DFT results

We ran r2SCAN+rVV10 on AgMgAlS3 (C2221) and found that its mean atomic volume is 21.6 Å3/atom. We ran r2SCAN on TiCoPo (F$\bar{4}$3m, #216) and found that its mean atomic volume is 18.7 Å3/atom. We ran r2SCAN on NaMn5Ir4As (P4/nmm) and found that its mean atomic volume is 15.1 Å3/atom. We ran r2SCAN+U on MgNiScTaO6 (R3) and found that its mean atomic volume is 10.9 Å3/atom. We ran r2SCAN on Ti6InGa (Pm-3) and found that its mean atomic volume is 17.2 Å3/atom. We ran r2SCAN+rVV10 on SnS2 (P-3) and found that its mean atomic volume is 23.9 Å3/atom. When Cs$_3$Ba$_2$Nb$_2$O$_8$ (Cmcm, #63) is calculated with r2SCAN+rVV10, the mean atomic volume is 22.6 Å3/atom. We ran r2SCAN+rVV10 on EuBi10HfGe12Te36 (C2) and found that its mean atomic volume is 34.0 Å3/atom.